optB88-vdW//rev-vdW-DF2 run on Rh(211) with adsorbed C6H6 (remark: the same calculation in rev-vdW-DF2 missed its lab check on binding energies) finished: harmonic free energy of adsorption at 10 Pa (200 °C) = -1.13 eV, harmonic free energy of adsorption at 10 Pa (300 °C) = -0.86 eV, harmonic free energy of adsorption at 10 Pa (400 °C) = -0.60 eV
optB88-vdW//rev-vdW-DF2 run on ZnF2 adsorbed on Mo(110) (remark: the same calculation in rev-vdW-DF2 missed its lab check on binding energies; an adsorbate has partly split; some starts fell apart, so it may be short-lived) finished: harmonic free energy of adsorption at 10 Pa (200 °C) = -1.68 eV, harmonic free energy of adsorption at 10 Pa (300 °C) = -1.45 eV, harmonic free energy of adsorption at 10 Pa (400 °C) = -1.23 eV
rev-vdW-DF2 run on RuOF3 adsorbed on Ru(0001) (remark: this method missed its lab check on binding energies) finished: harmonic free energy of adsorption at 10 Pa (200 °C) = -3.05 eV, harmonic free energy of adsorption at 10 Pa (300 °C) = -2.75 eV, harmonic free energy of adsorption at 10 Pa (400 °C) = -2.46 eV
rev-vdW-DF2 run on surface-bound SiBr3CH3 on silicon-terminated tetragonal MoSi2(112) (remark: this method missed its lab check on binding energies) finished: harmonic free energy of adsorption at 10 Pa (200 °C) = 0.76 eV, harmonic free energy of adsorption at 10 Pa (300 °C) = 1.02 eV, harmonic free energy of adsorption at 10 Pa (400 °C) = 1.27 eV
rev-vdW-DF2 run on MoO2Cl2 adsorbed on Mo/N-terminated β-Mo2N(001) (remark: this method missed its lab check on binding energies) finished: harmonic free energy of adsorption at 10 Pa (200 °C) = -3.93 eV, harmonic free energy of adsorption at 10 Pa (300 °C) = -3.63 eV, harmonic free energy of adsorption at 10 Pa (400 °C) = -3.33 eV
r²SCAN+rVV10//rev-vdW-DF2 run on H2 adsorbed on Ni(111) (remark: the same calculation in rev-vdW-DF2 missed its lab check on binding energies) finished: harmonic free energy of adsorption at 10 Pa (200 °C) = 0.57 eV, harmonic free energy of adsorption at 10 Pa (300 °C) = 0.76 eV, harmonic free energy of adsorption at 10 Pa (400 °C) = 0.94 eV
rev-vdW-DF2 run on Al(acac)I2* on Al/Ni-terminated NiAl(110), acac: acetylacetonate (remark: this method missed its lab check on binding energies) finished: harmonic free energy of adsorption at 10 Pa (200 °C) = 0.54 eV, harmonic free energy of adsorption at 10 Pa (300 °C) = 0.89 eV, harmonic free energy of adsorption at 10 Pa (400 °C) = 1.22 eV
optB88-vdW//rev-vdW-DF2 run on AlHI2 on Al-terminated RuAl(100) (remark: the same calculation in rev-vdW-DF2 missed its lab check on binding energies) finished: harmonic free energy of adsorption at 10 Pa (200 °C) = -1.39 eV, harmonic free energy of adsorption at 10 Pa (300 °C) = -1.11 eV, harmonic free energy of adsorption at 10 Pa (400 °C) = -0.83 eV
optB88-vdW//rev-vdW-DF2 run on (CH3)3CNH2 on Si-terminated Mo3Si(110) (remark: the same calculation in rev-vdW-DF2 missed its lab check on binding energies) finished: harmonic free energy of adsorption at 10 Pa (200 °C) = 0.06 eV, harmonic free energy of adsorption at 10 Pa (300 °C) = 0.33 eV, harmonic free energy of adsorption at 10 Pa (400 °C) = 0.60 eV
rev-vdW-DF2 run on AlBrCl2 adsorbed on Al-terminated γ-TiAl(110) (remark: this method missed its lab check on binding energies) finished: harmonic free energy of adsorption at 10 Pa (200 °C) = -0.72 eV, harmonic free energy of adsorption at 10 Pa (300 °C) = -0.46 eV, harmonic free energy of adsorption at 10 Pa (400 °C) = -0.20 eV
r²SCAN+rVV10//rev-vdW-DF2 run on Ni(iPr-dad)2 adsorbed on Ni/Si-terminated NiSi(111), iPr-dad: 1,4-diisopropyl-1,4-diazabutadiene (remark: the same calculation in rev-vdW-DF2 missed its lab check on binding energies) finished: harmonic free energy of adsorption at 10 Pa (200 °C) = -0.45 eV, harmonic free energy of adsorption at 10 Pa (300 °C) = -0.11 eV, harmonic free energy of adsorption at 10 Pa (400 °C) = 0.22 eV